r2SCAN with HSE06 band edges predicts that YGa in contact with Si(111) (remark: this method failed its lab check) has a Schottky barrier height for electrons of 0.37 eV and a Schottky barrier height for holes of 0.74 eV.
r2SCAN with hybrid band edges predicts that amorphous Zr0.7Er0.3O1.85 on 4H-SiC (remark: a learned potential made the glass; this method failed a lab check: barrier for electrons; 4f levels left out) has a conduction band lineup (Zr0.7Er0.3O1.85 measured from 4H-SiC) of 0.434 eV.